Simulation summary

Zr3S2Se4 in R3 was studied in rev-vdW-DF2, where its E_f equals -1.48 eV atom⁻¹.
Within HSE06, the (101) surface of SrYSe2F in P4/nmm (7.8 Å film) is found to have an E_surf of 0.55 J/m^2.